α-cristobalite SiO₂(101) with a single-silanol density of 4.9 nm⁻², band of the bend of CH bonded to two C and Ru (the 5th highest in wavenumber of 6 such; 2 modes per cell) at the reacting site after the step O-H* + RuCpEt(CO)2 → O-Ru(C5H5)(CO)2* + C2H6, cell area 1.6 nm²
functional: r2SCAN+rVV10
remark: such values missed their lab check in r2SCAN+rVV10; the product may have lower forms
harmonic wavenumber (intensity-weighted mean): 950 cm-1
harmonic wavenumber with D in place of H: 771 cm-1